Computed values

We ran PBEsol on a (110) surface slab of TiCo2Si (about 8 Å thick, with Rh for the outermost Co) and found that its mean distance to the nearest neighbour is 2.435 Å, its height between the outermost atoms is 6.531 Å and its distance from a replaced site to the nearest atom of the rest of the film is 2.441 Å.

When the (110) surface of TiTaNb2N4 (P4mm, #99) (4.3 Å film) is calculated with r2SCAN, the mean distance to the nearest neighbour is 2.128 Å, the distance between the film's outermost nuclei is 2.605 Å and the shortest distance between two atoms is 2.034 Å.

We ran r2SCAN on the (10-10) surface of YPt2Sn (P63/mmc, #194) (11.7 Å film) and found that its mean distance to the nearest neighbour is 2.726 Å, its distance between the film's outermost nuclei is 10.08 Å and its shortest distance between two atoms is 2.638 Å.

When the (010) surface of Ca2Mg3Au2Ga (Cm, #8) (8.7 Å film) is calculated with r2SCAN, the mean distance to the nearest neighbour is 2.781 Å, the distance between the film's outermost nuclei is 6.742 Å and the shortest distance between two atoms is 2.627 Å.

We ran r2SCAN on the (11-20) surface of Ir7Rh2 (P-31m, #162) (7.0 Å film) and found that its mean distance to the nearest neighbour is 2.617 Å, its distance between the film's outermost nuclei is 5.849 Å and its shortest distance between two atoms is 2.589 Å.

We ran r2SCAN on the (010) surface of Pb2SnSe3 (Cmmm, #65) (9.1 Å film) and found that its mean distance to the nearest neighbour is 2.956 Å, its distance between the film's outermost nuclei is 5.977 Å and its shortest distance between two atoms is 2.885 Å.

We ran r2SCAN on the (010) surface of Y4SnTe4 (C2/m, #12) (4.3 Å film) and found that its mean distance to the nearest neighbour is 2.939 Å, its distance between the film's outermost nuclei is 3.206 Å and its shortest distance between two atoms is 2.931 Å.

We ran r2SCAN on the (001) surface of Sc2N (I41/amd, #141) (7.1 Å film) and found that its mean distance to the nearest neighbour is 2.206 Å, its distance between the film's outermost nuclei is 5.052 Å and its shortest distance between two atoms is 2.193 Å.